Calculated properties

We ran r²SCAN on an O atom (bonded to 3 In and 1 Zn; 2.66 Å from the defect) at an O vacancy holding one H (charge -1; as H on metal; the missing O was bonded to 3 In and 1 Zn; nearest metals In at 1.7 Å, Zn at 2.0 Å, In at 2.5 Å, In at 2.7 Å and In at 2.8 Å) in low-density a-InGaZnO₄ (ρ = 5.53 g/cm³) (remark: such values missed their lab check; a learned potential made the glass; it may ionize in a larger cell; metals trap two of the electrons, and in HSE06 such forms are almost never as stable as charge +1; the sign means little, as η is near 1) and found that its electric quadrupole coupling constant C_Q of the O-17 nucleus is 2.46 MHz and its EFG asymmetry parameter η is 0.91.